DFT results

reaction Ir(CH3CH(CH2)CH3)F5* → Ir(CH3C(CH2)CH3)F5* + H* on Al/Ir-terminated IrAl(110)
functional: r2SCAN+rVV10//rev-vdW-DF2
remark: this method puts whole depositions too far uphill; a bond is so stretched that an adsorbate may be little more than its pieces
reaction energy at infinite separation of the adsorbed species: -0.21 eV

Si2 Ta1 (#180), substitutional Ti impurity at the Si site (Ti<sub>Si</sub>)
functional: RPBE on r2SCAN geometries
remark: not checked against measurements
defect formation energy of dissolved Ti, chemical potentials fixed by bulk Ti and bulk Si: 0.88 eV